Computed values

gaseous FeI2(CO) (name: carbonyldiiodoiron) was studied in G0W0@ωB97X-D3(BJ)//ωB97X-D3(BJ) (remark: not checked against measurements), where its electron binding energy of occupied level 7, numbered downward from the highest with degenerate levels taken together equals 10.5 eV, its electron binding energy of occupied level 8, numbered downward from the highest with degenerate levels taken together equals 10.6 eV, its electron binding energy of occupied level 9, numbered downward from the highest with degenerate levels taken together equals 10.9 eV, its electron binding energy of occupied level 10, numbered downward from the highest with degenerate levels taken together equals 11.5 eV, its electron binding energy of occupied level 11, numbered downward from the highest with degenerate levels taken together equals 12.4 eV and its electron binding energy of occupied level 12, numbered downward from the highest with degenerate levels taken together equals 13.1 eV.

gaseous CHClBrI (name: bromochloroiodomethane) was studied in G0W0@ωB97X-D3(BJ)//ωB97X-D3(BJ), where its electron binding energy of occupied level 7, numbered downward from the highest with degenerate levels taken together equals 15.1 eV and its electron binding energy of occupied level 8, numbered downward from the highest with degenerate levels taken together equals 16.3 eV.

gaseous Ge(vinyl)3 (name: trivinylgermanium) was studied in G0W0@ωB97X-D3(BJ)//ωB97X-D3(BJ) (remark: not checked against measurements), where its electron binding energy of occupied level 7, numbered downward from the highest with degenerate levels taken together equals 14.0 eV, its electron binding energy of occupied level 8, numbered downward from the highest with degenerate levels taken together equals 14.9 eV, its electron binding energy of occupied level 9, numbered downward from the highest with degenerate levels taken together equals 15.7 eV, its electron binding energy of occupied level 10, numbered downward from the highest with degenerate levels taken together equals 16.6 eV, its electron binding energy of occupied level 11, numbered downward from the highest with degenerate levels taken together equals 18.9 eV and its electron binding energy of occupied level 12, numbered downward from the highest with degenerate levels taken together equals 19.5 eV.

gaseous CuCl(vtms) (name: chloro(vinyltrimethylsilane)copper) was studied in G0W0@ωB97X-D3(BJ)//ωB97X-D3(BJ) (remark: not checked against measurements), where its electron binding energy of occupied level 7, numbered downward from the highest with degenerate levels taken together equals 11.1 eV, its electron binding energy of occupied level 8, numbered downward from the highest with degenerate levels taken together equals 11.2 eV, its electron binding energy of occupied level 9, numbered downward from the highest with degenerate levels taken together equals 11.3 eV, its electron binding energy of occupied level 10, numbered downward from the highest with degenerate levels taken together equals 11.8 eV, its electron binding energy of occupied level 11, numbered downward from the highest with degenerate levels taken together equals 12.9 eV and its electron binding energy of occupied level 12, numbered downward from the highest with degenerate levels taken together equals 14.0 eV.

Within G0W0@ωB97X-D3(BJ)//ωB97X-D3(BJ), gaseous Hf(NCO)4 (name: tetrakis(isocyanato)hafnium) (remark: not checked against measurements) is found to have an electron binding energy of occupied level 7, numbered downward from the highest with degenerate levels taken together of 18.1 eV, an electron binding energy of occupied level 8, numbered downward from the highest with degenerate levels taken together of 18.4 eV, an electron binding energy of occupied level 9, numbered downward from the highest with degenerate levels taken together of 28.9 eV and an electron binding energy of occupied level 10, numbered downward from the highest with degenerate levels taken together of 34.3 eV.

gaseous TaCl2 (name: tantalum dichloride) was studied in G0W0@ωB97X-D3(BJ)//ωB97X-D3(BJ) (remark: not checked against measurements; a ground state's spin is unsure), where its electron binding energy of occupied level 7, numbered downward from the highest with degenerate levels taken together equals 24.6 eV and its electron binding energy of occupied level 8, numbered downward from the highest with degenerate levels taken together equals 25.1 eV.

Within G0W0@ωB97X-D3(BJ)//ωB97X-D3(BJ), gaseous YO(OH) (name: hydroxooxoyttrium) (remark: not checked against measurements) is found to have an electron binding energy of occupied level 7, numbered downward from the highest with degenerate levels taken together of 32.0 eV.

Within G0W0@ωB97X-D3(BJ)//ωB97X-D3(BJ), gaseous Ta(SH)5 (name: pentakis(sulfanyl)tantalum) (remark: not checked against measurements) is found to have an electron binding energy of occupied level 7, numbered downward from the highest with degenerate levels taken together of 11.7 eV, an electron binding energy of occupied level 8, numbered downward from the highest with degenerate levels taken together of 11.9 eV, an electron binding energy of occupied level 9, numbered downward from the highest with degenerate levels taken together of 12.3 eV, an electron binding energy of occupied level 10, numbered downward from the highest with degenerate levels taken together of 13.8 eV, an electron binding energy of occupied level 11, numbered downward from the highest with degenerate levels taken together of 14.3 eV and an electron binding energy of occupied level 12, numbered downward from the highest with degenerate levels taken together of 14.8 eV.

gaseous Fe(NO) (name: nitrosyliron) was studied in G0W0@ωB97X-D3(BJ)//ωB97X-D3(BJ) (remark: not checked against measurements; a ground state's spin is unsure; spin-contaminated), where its electron binding energy of occupied level 7, numbered downward from the highest with degenerate levels taken together equals 12.6 eV, its electron binding energy of occupied level 8, numbered downward from the highest with degenerate levels taken together equals 15.1 eV, its electron binding energy of occupied level 9, numbered downward from the highest with degenerate levels taken together equals 16.7 eV, its electron binding energy of occupied level 10, numbered downward from the highest with degenerate levels taken together equals 16.9 eV, its electron binding energy of occupied level 11, numbered downward from the highest with degenerate levels taken together equals 17.5 eV and its electron binding energy of occupied level 12, numbered downward from the highest with degenerate levels taken together equals 21.1 eV.

Within G0W0@ωB97X-D3(BJ)//ωB97X-D3(BJ), gaseous CBr2 (name: dibromomethylene) is found to have an electron binding energy of occupied level 7, numbered downward from the highest with degenerate levels taken together of 19.1 eV.

gaseous Si2H3 (name: disilenyl radical) was studied in G0W0@ωB97X-D3(BJ)//ωB97X-D3(BJ) (remark: not checked against measurements), where its electron binding energy of occupied level 7, numbered downward from the highest with degenerate levels taken together equals 15.7 eV, its electron binding energy of occupied level 8, numbered downward from the highest with degenerate levels taken together equals 17.8 eV and its electron binding energy of occupied level 9, numbered downward from the highest with degenerate levels taken together equals 18.3 eV.

gaseous Ta(NtBu)(NMe2)3 (name: (tert-butylimido)tris(dimethylamido)tantalum) was studied in G0W0@ωB97X-D3(BJ)//ωB97X-D3(BJ) (remark: not checked against measurements), where its electron binding energy of occupied level 7, numbered downward from the highest with degenerate levels taken together equals 11.9 eV, its electron binding energy of occupied level 8, numbered downward from the highest with degenerate levels taken together equals 12.8 eV, its electron binding energy of occupied level 9, numbered downward from the highest with degenerate levels taken together equals 12.8 eV, its electron binding energy of occupied level 10, numbered downward from the highest with degenerate levels taken together equals 13.0 eV, its electron binding energy of occupied level 11, numbered downward from the highest with degenerate levels taken together equals 13.6 eV and its electron binding energy of occupied level 12, numbered downward from the highest with degenerate levels taken together equals 14.9 eV.

Within G0W0@ωB97X-D3(BJ)//ωB97X-D3(BJ), gaseous RuHF (name: fluorohydridoruthenium) (remark: not checked against measurements; a ground state's spin is unsure) is found to have an electron binding energy of occupied level 7, numbered downward from the highest with degenerate levels taken together of 12.5 eV, an electron binding energy of occupied level 8, numbered downward from the highest with degenerate levels taken together of 12.9 eV, an electron binding energy of occupied level 9, numbered downward from the highest with degenerate levels taken together of 13.6 eV, an electron binding energy of occupied level 10, numbered downward from the highest with degenerate levels taken together of 14.8 eV, an electron binding energy of occupied level 11, numbered downward from the highest with degenerate levels taken together of 15.9 eV and an electron binding energy of occupied level 12, numbered downward from the highest with degenerate levels taken together of 34.8 eV.

gaseous Ta(O)H2 (name: dihydridooxotantalum) was studied in G0W0@ωB97X-D3(BJ)//ωB97X-D3(BJ) (remark: not checked against measurements), where its electron binding energy of occupied level 7, numbered downward from the highest with degenerate levels taken together equals 27.7 eV.

gaseous LaPhCl2 (name: dichloro(phenyl)lanthanum) was studied in G0W0@ωB97X-D3(BJ)//ωB97X-D3(BJ) (remark: not checked against measurements), where its electron binding energy of occupied level 7, numbered downward from the highest with degenerate levels taken together equals 11.8 eV, its electron binding energy of occupied level 8, numbered downward from the highest with degenerate levels taken together equals 12.5 eV, its electron binding energy of occupied level 9, numbered downward from the highest with degenerate levels taken together equals 12.8 eV, its electron binding energy of occupied level 10, numbered downward from the highest with degenerate levels taken together equals 13.6 eV, its electron binding energy of occupied level 11, numbered downward from the highest with degenerate levels taken together equals 14.8 eV and its electron binding energy of occupied level 12, numbered downward from the highest with degenerate levels taken together equals 15.2 eV.

gaseous CoH(CO) (name: carbonylhydridocobalt) was studied in G0W0@ωB97X-D3(BJ)//ωB97X-D3(BJ) (remark: not checked against measurements), where its electron binding energy of occupied level 7, numbered downward from the highest with degenerate levels taken together equals 11.2 eV, its electron binding energy of occupied level 8, numbered downward from the highest with degenerate levels taken together equals 16.5 eV, its electron binding energy of occupied level 9, numbered downward from the highest with degenerate levels taken together equals 16.5 eV, its electron binding energy of occupied level 10, numbered downward from the highest with degenerate levels taken together equals 16.9 eV, its electron binding energy of occupied level 11, numbered downward from the highest with degenerate levels taken together equals 19.9 eV and its electron binding energy of occupied level 12, numbered downward from the highest with degenerate levels taken together equals 35.8 eV.